Computed values

1. GaN, fluorine–lithium complex (F_N–Li_Ga), charge 0, Cs symmetry, atom: the defect's F, with 3 Ga and 1 Li as neighbours: r2SCAN meta-GGA highest local vibrational mode (LVM) frequency with only this atom allowed to move 274 cm^-1, Einstein wavenumber along the intermediate principal axis (all other atoms fixed) 260 cm^-1, single-atom vibrational frequency in the softest direction with all other atoms frozen 230 cm^-1
2. theta-Al2O3, silicon–vacancy complex (Si_Al–V_O), charge +1, at a 3-fold site of O, C1 symmetry, atom: the defect's Si, with 3 O as neighbours: r2SCAN meta-GGA highest local vibrational mode (LVM) frequency with only this atom allowed to move 567 cm^-1, Einstein wavenumber along the intermediate principal axis (all other atoms fixed) 534 cm^-1, single-atom vibrational frequency in the softest direction with all other atoms frozen 457 cm^-1
3. wurtzite ZnO in P63mc, Cu on Zn's site next to Na on Zn's site, charge 0, Cs symmetry, atom: the defect's Na, with 4 O as neighbours: RPBE at r2SCAN's lattice highest local vibrational mode (LVM) frequency with only this atom allowed to move 295 cm^-1
4. h-BN in #194, oxygen–vacancy complex (O_N–V_B), at the measured lattice, charge 0, C2v symmetry, atom: the defect's O, with 2 B as neighbours: RPBE highest local vibrational mode (LVM) frequency with only this atom allowed to move 919 cm^-1
5. 4H-SiC in #186, fluorine–silicon complex (F_C–Si_C), 4H polytype, charge 0, C1 symmetry, atom: the defect's F, with 1 Si as neighbours: HSE06 at r2SCAN's lattice highest local vibrational mode (LVM) frequency with only this atom allowed to move 603 cm^-1
6. 2H-WSe2 in #194, chlorine–chlorine complex (Cl_Se–Cl_Se), 2H polytype, at the measured lattice, charge 0, D3h symmetry, atom: one of the defect's two Cl, with 3 W as neighbours: HSE06 hybrid DFT (remark: the structure may be metastable in r2SCAN) highest local vibrational mode (LVM) frequency with only this atom allowed to move 252 cm^-1
7. HfSiO4 in #141, lanthanum–silicon complex (La_Hf–Si_Hf), charge -2, C1 symmetry, atom: the defect's Si, with 3 O as neighbours: RPBE at r2SCAN's lattice highest local vibrational mode (LVM) frequency with only this atom allowed to move 449 cm^-1
8. monoclinic HfO2 in #14, scandium–silicon complex (Sc_Hf–Si_Hf), charge -2, C1 symmetry, atom: the defect's Si, with 3 O as neighbours: r2SCAN meta-GGA highest local vibrational mode (LVM) frequency with only this atom allowed to move 574 cm^-1, Einstein wavenumber along the intermediate principal axis (all other atoms fixed) 525 cm^-1, single-atom vibrational frequency in the softest direction with all other atoms frozen 443 cm^-1
9. AlN, scandium–silicon complex (Sc_Al–Si_Al), charge -1, C1 symmetry, atom: the defect's Si, with 3 N, 1 Al and 1 Sc as neighbours: r2SCAN meta-GGA highest local vibrational mode (LVM) frequency with only this atom allowed to move 550 cm^-1, Einstein wavenumber along the intermediate principal axis (all other atoms fixed) 498 cm^-1, single-atom vibrational frequency in the softest direction with all other atoms frozen 338 cm^-1
10. rutile GeO2 in P42/mnm, N on O's site next to N on O's site, charge +2, C1 symmetry, atom: the other of the defect's two N, with 1 N and 1 Ge as neighbours: r2SCAN meta-GGA highest local vibrational mode (LVM) frequency with only this atom allowed to move 1148 cm^-1, Einstein wavenumber along the intermediate principal axis (all other atoms fixed) 755 cm^-1, single-atom vibrational frequency in the softest direction with all other atoms frozen 455 cm^-1